- gaseous Ni(hfac)2, hfac: hexafluoroacetylacetonato: PBE0-D3(BJ) (remark: a ground state's spin is unsure) smallest Ni-O interatomic distance, central atom to ligand 1.910 Å, longest center-to-ligand Ni-O distance 1.926 Å, IAO net atomic charge on the central nickel atom 1.34 e, Bader partial charge on the Ni centre 1.36 e